Simulation summary

1. Li2VO3 in #15: a learned potential, Reuss's bound at 300 K, on a structure that the potential relaxed and DFT didn't Reuss bulk modulus at 300 K from a machine-learning interatomic potential 83.0 GPa